Computed values

tetragonal La2Rh4Ge3Si [P-4m2], silver-on-rhodium substitution (site 1 of 3), site fraction 1/16 by HSE06 → energy of substitution 2.15 eV
tetragonal TiCoCu [P4/nmm], platinum-on-copper substitution, site fraction 1/8 by r2SCAN (remark: doubtful: it includes the strain energy of another functional's geometry) → energy of substitution -1.95 eV
tetragonal HgZnSeTe [P-4m2], copper-on-zinc substitution (next to 4 Te), site fraction 1/8 by MACE-MPA-0 (machine-learned potential) → energy of substitution 0.67 eV
monoclinic K2BaThS4 [P2/m], bromine-on-sulfur substitution (next to 2 Ba, 3 K and 1 Th), site fraction 1/16 by r2SCAN → energy of substitution 0.76 eV
trigonal MgCd3Se3Te [P3m1], chlorine-on-selenium substitution (site 3 of 3), site fraction 1/12 by PBEsol → energy of substitution 0.47 eV
tetragonal BaSrMg2Bi4 [I4mm], arsenic-on-bismuth substitution (site 2 of 3), site fraction 1/20 by r2SCAN+rVV10 → energy of substitution -0.58 eV
alpha-NbPd3, rhenium-on-palladium substitution (site 1 of 2), site fraction 1/27 by optPBE-vdW (remark: doubtful: it includes the strain energy of another functional's geometry) → energy of substitution 1.21 eV
Ag2CdSnSe4 [Pm], In substituting for Cd, 1 in 4 by LDA (remark: doubtful: it includes the strain energy of another functional's geometry) → energy of substitution -0.53 eV
tetragonal CuHg2GaTe4 [I-42m], silver-on-copper substitution, site fraction 1/4 by PET-OMat-S (machine-learned potential) → energy of substitution -0.05 eV
monoclinic Cu2HgSnS2Te2 [C2], zinc-on-copper substitution, site fraction 1/8 by HSE06 → energy of substitution 0.09 eV
Ba2LaTaO6 [R-3], Lu substituting for Ba, 1 in 8 by BEEF-vdW (remark: doubtful: it includes the strain energy of another functional's geometry) → energy of substitution 1.82 eV
NiAs-type TiSe, iridium-on-titanium substitution, site fraction 1/18 by MS1 (remark: doubtful: it includes the strain energy of another functional's geometry) → energy of substitution 3.42 eV
La5Si3O [P63/mcm], Cl substituting for O, 1 in 4 by r2SCAN (remark: doubtful) → energy of substitution 2.28 eV
Ta7Mo [P4/mmm], W substituting for Mo, 1 in 4 by r2SCAN+SOC (remark: doubtful: it includes the strain energy of another functional's geometry) → energy of substitution 0.14 eV
tetragonal Rb2GeCl4Br2 [I4/mmm], selenium-on-chlorine substitution, site fraction 1/16 by vdW-DF2 (remark: doubtful: it includes the strain energy of another functional's geometry) → energy of substitution 2.34 eV
tetragonal CdZn4O5 [I-4m2], gallium-on-zinc substitution (site 1 of 2), site fraction 1/20 by r2SCAN+rVV10 → energy of substitution -0.85 eV
cubic GaAs, sodium-on-gallium substitution, site fraction 1/16 by r2SCAN+D3(BJ) (remark: doubtful: it includes the strain energy of another functional's geometry) → energy of substitution 2.45 eV
tetragonal SrTiO3, zirconium-on-strontium substitution, site fraction 1/8 by MS-B86bl (remark: doubtful: it includes the strain energy of another functional's geometry) → energy of substitution 2.59 eV
trigonal KInBr3 [P-3], calcium-on-potassium substitution (9-fold site), site fraction 1/8 by r2SCAN+D3(BJ)-ATM (remark: doubtful: it includes the strain energy of another functional's geometry) → energy of substitution -0.10 eV
Ti3Ga [Pm-3n], Ge substituting for Ga, 1 in 8 by r2SCAN+D3(BJ) → energy of substitution -0.42 eV
trigonal Bi4As2S3 [P-3m1], selenium-on-arsenic substitution, site fraction 1/8 by r2SCAN+D3(BJ) → energy of substitution -0.37 eV
orthorhombic MgCuVO4 [Cmcm], phosphorus-on-oxygen substitution (4-fold site), site fraction 1/16 by PBEsol → energy of substitution 5.13 eV
CrB-type YSi, zirconium-on-yttrium substitution, site fraction 1/16 by r2SCAN → energy of substitution 0.26 eV
trigonal VSn3S4Te4 [P3m1], arsenic-on-sulfur substitution (site 4 of 4), site fraction 1/12 by HSE06+D3(BJ) (remark: doubtful) → energy of substitution 1.64 eV
orthorhombic CdZnSeTe [I212121], antimony-on-zinc substitution, site fraction 1/8 by HSE06 → energy of substitution 3.25 eV
α-Zn3V2O8, iridium-on-zinc substitution (site 2 of 2), site fraction 1/6 by PBEsol → energy of substitution 3.56 eV
trigonal TlMnAlF6 [P312], sulfur-on-fluorine substitution, site fraction 1/18 by LDA (remark: doubtful: it includes the strain energy of another functional's geometry) → energy of substitution 3.97 eV
HfCoIn5 [P4/mmm], Cd substituting for In (12-fold site), 1 in 20 by r2SCAN → energy of substitution -0.23 eV
Ti3Ir2NiAl3 [P-62m], Ga substituting for Al, 1 in 9 by r2SCAN → energy of substitution 0.14 eV
orthorhombic Sc4Ga3Si [Pmm2], germanium-on-silicon substitution, site fraction 1/4 by r2SCAN → energy of substitution -0.16 eV
tetragonal Pd3Ni [I4/mmm], manganese-on-nickel substitution, site fraction 1/8 by r2SCAN → energy of substitution -1.48 eV
cubic Laves phase PuPt2, aluminum-on-platinum substitution, site fraction 1/16 by PBEsol → energy of substitution -0.59 eV